gas-phase dissociative electron attachment e⁻ + ZrCpMe2 → ZrMe2⁻ + Cp / B2GP-PLYP-D3(BJ)//ωB97X-D3(BJ) (remark: not checked against measurements; spin-contaminated) / thermochemical threshold at 0 K 4.12 eV
loss of Cl⁻ from InCl₂(NH₃) on gas-phase electron attachment to leave neutral InCl(NH₃) / CCSD(T)//ωB97X-D3(BJ) (remark: not checked against measurements) / thermochemical threshold at 0 K -1.28 eV
the gas-phase dissociative electron attachment e⁻ + Se(iPr)Cl → Se(iPr) + Cl⁻ / PBE0-D3(BJ)//ωB97X-D3(BJ) (remark: not checked against measurements) / thermochemical threshold at 0 K -0.77 eV
the gas-phase dissociative electron attachment e⁻ + MoO2Cl(OMe) → MoOCl(OMe)⁻ + O / CCSD(T)//ωB97X-D3(BJ) (remark: not checked against measurements; some of this molecule's thresholds have a large triples correction) / thermochemical threshold at 0 K 4.86 eV
gas-phase ion-pair formation e⁻ + ZnH(SMe) → Zn(SMe)⁺ + H⁻ + e⁻ / CCSD(T)//ωB97X-D3(BJ) (remark: not checked against measurements) / thermochemical threshold at 0 K 10.38 eV
the gas-phase dissociative electron attachment e⁻ + TaI3 → TaI2 + I⁻ / PBE0-D3(BJ)//ωB97X-D3(BJ) (remark: not checked against measurements; a ground state's spin is unsure) / thermochemical threshold at 0 K 0.42 eV
the gas-phase dissociative electron attachment e⁻ + HfMeCl → HfMe + Cl⁻ / CCSD(T)//ωB97X-D3(BJ) (remark: not checked against measurements; spin-contaminated) / thermochemical threshold at 0 K 1.61 eV
PO₂⁺ formation from gas-phase PO₂F (e⁻ + PO₂F → PO₂⁺ + F + 2e⁻) / r2SCAN-D4//ωB97X-D3(BJ) (remark: not checked against measurements) / thermochemical threshold at 0 K 15.91 eV